We ran LDA on the (11-20) surface plane of AgCuZn3 (P3m1) (8.5 Å thick film) (remark: doubtful: it includes the strain energy of another functional's geometry) and found that its surface energy σ is 1.40 J m⁻².

We ran PET-OMat-S (machine-learned potential) on the (11-20) surface plane of copper indium oxide (P3m1) (6.9 Å thick film) and found that its surface energy σ is 0.50 J m⁻².

When the (11-20) surface plane of MgHgS2 (R3m) (6.2 Å thick film) is calculated with revPBE (remark: doubtful: it includes the strain energy of another functional's geometry), the surface energy σ is 0.37 J m⁻².

When the (100) surface plane of tetragonal zirconium trialuminide (8.0 Å thick film) is calculated with EAM (force field), the surface energy σ is 1.02 J m⁻².

We ran PBE on the (110) surface plane of frohbergite (iron ditelluride) (11.9 Å thick film) (remark: doubtful: it includes the strain energy of another functional's geometry) and found that its surface energy σ is 0.85 J m⁻².

When the (010) surface plane of W3GeSi5 (Fmm2) (6.8 Å thick film) is calculated with PBEsol, the surface energy σ is 2.58 J m⁻².

When the (010) surface plane of Na3AlGeSe (Ima2) (6.9 Å thick film) is calculated with PBEsol, the surface energy σ is 0.27 J m⁻².

We ran BLYP on the (11-20) surface plane of lanthanum yttrium oxide (P3m1) (9.5 Å thick film) (remark: doubtful: it includes the strain energy of another functional's geometry) and found that its surface energy σ is 0.94 J m⁻².

When the (010) surface plane of PtNiGe2 (P21/m) (5.5 Å thick film) is calculated with SevenNet-l3i5 (machine-learned potential), the surface energy σ is 0.96 J m⁻².

We ran PET-OMat-S (machine-learned potential) on the (100) surface of PtNiSi2 (Pmn21) (3.5 Å film) and found that its surface energy σ is 1.44 J m⁻².

When the (11-20) surface plane of Fe2SeTe (P-6m2) (6.0 Å thick film) is calculated with PBE, the surface energy σ is 0.53 J m⁻².

When the (010) surface plane of brookite (titanium dioxide) (13.9 Å thick film) is calculated with SevenNet-0 (machine-learned potential), the surface energy σ is 0.76 J m⁻². When TiO2 (brookite, Pbca) is measured, the mean surface energy is 1 J/m² (calorimetry).